Crystal & Symmetry & Case & Theory & Remark & Result \\
\hline
bismuth niobate & P-1 & tin-for-bismuth substitution (Sn(Bi)), crystallographic site 2i, (x, y, z) = (0.22, 0.17, 0.13) & HSE06 & - & (+/−) charge transition level above the VBM 2.48 eV; (+/−) charge transition level below the CBM 1.37 eV \\
CuPt-ordered In2AsP & - & arsenic antisite on the indium site (As(In)), Wyckoff site 3a, x = 0, y = 0, z = 0 & HSE06 & further charges may be stable & (2+/+) charge transition level above the VBM 0.59 eV; (2+/+) charge transition level below the CBM 0.24 eV \\
TaOI2 & C2/m & F on O's site & r2SCAN+rVV10 with HSE06 band edges & - & (+/0) charge transition level above the VBM 1.63 eV; (+/0) charge transition level below the CBM 0.05 eV \\
wurtzite GaN & P63mc & B on Ga's site next to B on Ga's site & r²SCAN & - & (+/0) charge transition level above the VBM 0.40 eV \\
RbSbS2 & P-1 & antimony antisite on the sulfur site (Sb(S)), crystallographic site 2i, (x, y, z) = (0.29, 0.38, 0.62) & HSE06 & further charges may be stable & (3+/+) charge transition level above the VBM 1.01 eV; (3+/+) charge transition level below the CBM 1.68 eV; (+/0) charge transition level above the VBM 1.20 eV; (+/0) charge transition level below the CBM 1.49 eV; (0/−) charge transition level above the VBM 1.36 eV; (0/−) charge transition level below the CBM 1.33 eV \\
Nb3SBr7 & P3m1 & niobium vacancy (V(Nb)) & r2SCAN+rVV10 with HSE06 band edges & further charges may be stable & (−/2−) charge transition level above the VBM 1.59 eV; (−/2−) charge transition level below the CBM 0.01 eV \\
chalcopyrite silver aluminum sulfide & - & fluorine-for-sulfur substitution (F(S)) & HSE06 & - & (+/−) charge transition level above the VBM 2.36 eV; (+/−) charge transition level below the CBM 0.79 eV \\
HfW2O8 & P213 & Al on Hf's site & r2SCAN with HSE06 band edges & further charges may be stable & (0/−) charge transition level above the VBM 1.76 eV; (0/−) charge transition level below the CBM 3.68 eV \\